Computed values

r²SCAN with HSE06 band edges gives LaTa/HfO2 (remark: a learned potential made the glass; doubtful) a hole Schottky barrier of 4.55 eV.